compound & case & functional & remark & result \\
\hline
the gas-phase reaction SiF3(hfac) → SiF3 + hfac & hfac: hexafluoroacetylacetonato & CCSD(T)//PBE0-D3(BJ) & not checked against measurements & bond-breaking enthalpy at 298 K 451.1 kJ/mol \\
gas-phase reaction Ga(NMe2)(OiPr)2 → Ga(NMe2)(OiPr) + OiPr & - & r²SCAN-D4//PBE0-D3(BJ) & not checked against measurements & bond-breaking enthalpy at 298 K 348.8 kJ/mol \\
gas-phase reaction V(nPr)Cl3 → VCl3 + nPr & - & ωB97M-V//PBE0-D3(BJ) & unsure, as CCSD(T) disagrees & bond-breaking enthalpy at 298 K 160.2 kJ/mol; ΔGr at 298 K and 1 bar 103 kJ/mol; ΔGr at 500 K and 1 bar 65 kJ/mol; ΔGr at 700 K and 1 bar 27 kJ/mol \\
the gas-phase reaction Ni(C5Me5)2 → Ni(C5Me5) + C5Me5 & - & r²SCAN-D4//PBE0-D3(BJ) & not checked against measurements; a ground state's spin is unsure & bond-breaking enthalpy at 298 K 369.5 kJ/mol \\
gas-phase reaction NbOCl3 → NbOCl2 + Cl & - & CCSD(T)//PBE0-D3(BJ) & not checked against measurements & bond-breaking enthalpy at 298 K 428.3 kJ/mol \\
the gas-phase reaction Mn(mmp)2 → Mn(mmp) + mmp & mmp: 1-methoxy-2-methyl-2-propoxo & r²SCAN-D4//PBE0-D3(BJ) & not checked against measurements & bond-breaking enthalpy at 298 K 392.8 kJ/mol \\
gas-phase reaction TiF4(SMe2) → TiF4 + Me2S & - & ωB97M-V//PBE0-D3(BJ) & not checked against measurements & bond-breaking enthalpy at 298 K 49.5 kJ/mol; ΔGr at 298 K and 1 bar 7 kJ/mol; ΔGr at 500 K and 1 bar -24 kJ/mol; ΔGr at 700 K and 1 bar -54 kJ/mol \\
gas-phase reaction BiH2(SMe) → BiH2 + SMe & - & CCSD(T)//PBE0-D3(BJ) & not checked against measurements & bond-breaking enthalpy at 298 K 205.4 kJ/mol \\